| Crystal | Case | Functional | Remark | Result |
|---|---|---|---|---|
| alpha-gallium nitride | native nitrogen interstitial neighboring a native nitrogen interstitial, charge +1, C1 symmetry, local vibrational mode: the 5th highest of 7, in a phonon gap | r²SCAN | - | fraction of the mode's kinetic energy on an N atom 1.40 Å from the defect N (larger fraction of 2 such atoms) 0.58; fraction of the mode's kinetic energy on one of the two N atoms of the defect 0.08; fraction of the mode's kinetic energy on a nearby N atom 0.06; fraction of the mode's kinetic energy on a Ga atom 1.86 Å from the defect's N atom 0.04; fraction of the mode's kinetic energy on a Ga atom 1.88 Å from the defect's N atom 0.04; mode localization by kinetic energy fraction on the more weakly participating of 2 N neighbors 1.40 Å from the defect's N 0.03 |
| A-type lanthanum oxide | aluminum on the lanthanum site neighboring silicon on the lanthanum site, charge -1, C1 symmetry, local vibrational mode: the 4th highest of 7, mainly a stretch of O-Al | r²SCAN | the structure may be metastable in r2SCAN | fractional contribution to the kinetic energy of the mode from one oxygen atom located 1.79 Å from the defect aluminum 0.51; proportion of the vibrational mode's kinetic energy localised on the aluminum of the defect 0.35; fractional contribution to the kinetic energy of the mode from one oxygen atom located 1.80 Å from the defect aluminum 0.04; fractional contribution to the kinetic energy of the mode from one oxygen atom located 1.82 Å from the defect aluminum 0.02; angle between the c axis and the displacement of the defect Al atom 89 ° |